- AgGaO2 (silver gallium oxide) (Pna2_1), (100) biaxial strain, ε = -1%: DFT-r2SCAN computed band gap 0.68 eV; vs experiment: unstrained AgGaO2 (β, cristobalite structure, Pna21): band gap = 2.18 eV